Calculated properties

Compound  Space group  Method  Remark  Result
HgGaTeSeI  Cm  HSE06  -  calculated minimum direct band gap 1.96 eV; bandgap calculated with spin–orbit coupling (SOC) 1.74 eV
BaIr₂O₅  P-1  r2SCANh  -  calculated minimum direct band gap 1.17 eV; calculated density 8.24 g cm⁻³
Be₄Ga₂Ge₃SiN₁₀  C2  r2SCANh  -  calculated minimum direct band gap 4.56 eV
K₃TmSb₂  Ia-3  HSE06  4f levels left out  calculated minimum direct band gap 1.99 eV; bandgap calculated with spin–orbit coupling (SOC) 1.87 eV